Q: What does PBEsol give for ScZrZn2 [#225]?
A: The lowest ω_opt(Γ) (< 0 if imaginary) is 138.8 cm-1, the electron-phonon coupling strength λ is 0.431 and the conduction-electron mean free path at room temperature is 2.963 nm.

Q: What does PBEsol give for LiTaRuGe [F-43m]?
A: The incompressibility is 191 GPa.